DFT results

With HSE06 hybrid DFT, we obtain for the point defect As_Ge in BaAuAl2Ge (space group I4mm, tetragonal) (1/5 substitution) a substitution energy of -0.5 eV.
With SevenNet-0 (machine-learned potential), we obtain for the point defect Ga_Pt in CrPtPd6 (space group P4/mmm, tetragonal) (1/4 substitution) a substitution energy of -1.9 eV.